DFT results

[r²SCAN] V2WZn (#123): bulk elastic modulus = 169 GPa
[r²SCAN] AsB2Ca3Pd9 (#164): bandwidth of hyperbolic dispersion = 0.00 eV, average interband contribution to Im(ε) in the 800–2500 nm range = 42
[r²SCAN] B2Mn6Si (#71): elastic stiffness C44 = 160 GPa, elastic stiffness C55 = 116 GPa, elastic stiffness C66 = 142 GPa
[r²SCAN] LaPtGa (Pnma): bulk elastic modulus = 100 GPa